DFT results

| formula | space group | case | functional | density of states N(E) averaged over approximately E_F ± 0.4 eV [states/eV per atom] | max. atomic spin moment m_s [μ_B] |
|---|---|---|---|---|---|
| FeMn3Ni3 | P1 | on the lattice of FeMn3Pd3 | DFT (PBEsol) | 1.257 | 3.473 |